Compound	Space group	Case	Method	Remark	Result
tetragonal MnSe	P4/nmm	-	rVV10	-	electronic density of states near the Fermi level (within about 0.4 eV) 0.155 states/eV per atom; highest spin moment of any atom 3.643 Bohr magnetons
orthorhombic W$_{3}$TaSe$_{8}$	Pmm2	neutral vacancy on the Se sublattice ($\mathrm{V_{Se}}$) (site 3 of 4), calculated in a cell of 24 atoms	rev-vdW-DF2	-	electronic density of states near the Fermi level (within about 0.4 eV) 0.211 states/eV per atom
trigonal Al$_{8}$Mg$_{3}$Ca	P3m1	Ga-on-Al substitution ($\mathrm{Ga_{Al}}$) (site 4 of 4), 1 of 24 replaced	r2SCAN+SOC	-	electronic density of states near the Fermi level (within about 0.4 eV) 0.407 states/eV per atom
SnGe13C2	Cm	-	HSE12s	-	electronic density of states near the Fermi level (within about 0.4 eV) 0.068 states/eV per atom
orthorhombic Al$_{3}$Au$_{2}$IrZrHf$_{2}$	Amm2	Nb-on-Zr substitution ($\mathrm{Nb_{Zr}}$), 1 of 4 replaced	r2SCAN+D3(BJ)-ATM	-	electronic density of states near the Fermi level (within about 0.4 eV) 0.464 states/eV per atom
tetragonal Mg$_{4}$BaGe$_{2}$Si	P4/mmm	neutral interstitial Ge ($\mathrm{Ge_{i}}$), calculated in a cell of 32 atoms	DFT-HSE06	-	electronic density of states near the Fermi level (within about 0.4 eV) 0.172 states/eV per atom
CsK2OsO4	I-4m2	Ir substituting for Os, 1 in 4	DFT-r2SCAN	doubtful: two programs disagree under PBEsol	electronic density of states near the Fermi level (within about 0.4 eV) 0.316 states/eV per atom; net spin magnetic moment per cell 5 Bohr magnetons; highest spin moment of any atom 1.034 Bohr magnetons
tetragonal NiRh$_{2}$Mg	I$\bar{4}$m2	neutral Mg antisite on the Rh site ($\mathrm{Mg_{Rh}}$) (site 1 of 2), calculated in a cell of 32 atoms	WC	-	electronic density of states near the Fermi level (within about 0.4 eV) 1.012 states/eV per atom
Au3Ag	Cmmm	Cu substituting for Ag, 1 in 8	DFT-HSE06	-	electronic density of states near the Fermi level (within about 0.4 eV) 0.226 states/eV per atom
orthorhombic V$_{2}$TiSi$_{6}$	C222	neutral vacancy on the vanadium sublattice ($\mathrm{v_{V}}$), calculated in a cell of 36 atoms	rev-vdW-DF2	-	electronic density of states near the Fermi level (within about 0.4 eV) 0.388 states/eV per atom
Sc6NbO12	R-3	neutral Sc vacancy, 38-atom cell	WC	-	electronic density of states near the Fermi level (within about 0.4 eV) 0.315 states/eV per atom
orthorhombic Cu$_{2}$CoTi	Fmmm	-	DFT-PBEsol	-	electronic density of states near the Fermi level (within about 0.4 eV) 0.427 states/eV per atom; VRH shear modulus G 72.40 GPa; VRH-averaged elastic modulus E 192.5 GPa; Poisson's ratio (Hill) 0.330; v$_{L}$ (polycrystal) 5.879 km/s; transverse wave speed c$_{T}$ in a polycrystalline solid 2.963 km/s
Hf4Se7Te	P3m1	As substituting for Se (site 6 of 7), 1 in 21	rev-vdW-DF2	-	electronic density of states near the Fermi level (within about 0.4 eV) 0.180 states/eV per atom
TaCoGe	P-43m	-	DFT-r2SCAN	doubtful: the average over energy may be far from the value at the Fermi level itself, and can even change the other way	electronic density of states near the Fermi level (within about 0.4 eV) 0.461 states/eV per atom
hexagonal BaSi$_{2}$	P6/mmm	Mg-on-Si substitution ($\mathrm{Mg_{Si}}$), 1 of 24 replaced	DFT-r2SCAN	doubtful: the cells may differ in a second way, such as a distortion that only some of them made, so their differences needn't come from the stated change	electronic density of states near the Fermi level (within about 0.4 eV) 0.445 states/eV per atom
monoclinic Cu$_{4}$CaP$_{2}$	P2/m	-	DFT-r2SCAN	-	electronic density of states near the Fermi level (within about 0.4 eV) 0.244 states/eV per atom
monoclinic FeHf$_{2}$Si$_{2}$	C2/m	Al-on-Si substitution ($\mathrm{Al_{Si}}$) (next to 1 Fe, 7 Hf and 1 Si), 1 of 12 replaced	DFT-HSE06	-	electronic density of states near the Fermi level (within about 0.4 eV) 0.297 states/eV per atom
cubic Ga$_{4}$ZnMg$_{3}$Sc$_{8}$	Pm$\bar{3}$m	-	r2SCAN-L	-	electronic density of states near the Fermi level (within about 0.4 eV) 0.674 states/eV per atom
tetragonal Si$_{7}$C$_{3}$	I$\bar{4}$m2	neutral vacancy on the Si sublattice ($\mathrm{V_{Si}}$) (site 2 of 4), calculated in a cell of 50 atoms	GFN1-xTB (tight binding)	-	electronic density of states near the Fermi level (within about 0.4 eV) 0.047 states/eV per atom
tetragonal AgNiPd$_{6}$	P4/mmm	neutral Ni antisite on the Pd site ($\mathrm{Ni_{Pd}}$) (next to 2 Ag, 2 Ni and 8 Pd), calculated in a cell of 32 atoms	DFT-PBEsol	-	electronic density of states near the Fermi level (within about 0.4 eV) 1.348 states/eV per atom; DOS spin polarization near E$_{F}$ -33.55 %; net spin magnetic moment per cell 8.547 Bohr magnetons; highest spin moment of any atom 0.902 Bohr magnetons
monoclinic Zr$_{2}$Hf$_{3}$C$_{2}$N$_{3}$	Cm	-	BEEF-vdW	-	electronic density of states near the Fermi level (within about 0.4 eV) 0.247 states/eV per atom
tetragonal Ga$_{2}$Pt$_{9}$Ta	P4/mmm	Pb-on-Ga substitution ($\mathrm{Pb_{Ga}}$), 1 of 8 replaced	DFT-r2SCAN	-	electronic density of states near the Fermi level (within about 0.4 eV) 0.379 states/eV per atom
rhombohedral Ni$_{3}$Pt$_{2}$Co$_{2}$	R3m	Cu-on-Ni substitution ($\mathrm{Cu_{Ni}}$) (site 2 of 3), with 8.33% copper	DFT-PBEsol	-	electronic density of states near the Fermi level (within about 0.4 eV) 1.150 states/eV per atom; DOS spin polarization near E$_{F}$ -64.10 %; highest spin moment of any atom 1.851 Bohr magnetons
tetragonal In$_{3}$Pd$_{12}$Hf	P4/mmm	Ag-on-Pd substitution ($\mathrm{Ag_{Pd}}$) (site 2 of 5), 1 of 24 replaced	DFT-HSE06	-	electronic density of states near the Fermi level (within about 0.4 eV) 0.311 states/eV per atom